Computed values

r²SCAN predicts that the bcc Mo(110)/F (3.6 atoms/nm²)/bcc Mo(110) interface (listed from the bottom up, close-packed rows parallel) (remark: an idealized interface) has a mean Bader charge of the interlayer's F atoms of -0.78 e and a shortest F–Mo interatomic distance of 2.12 Å.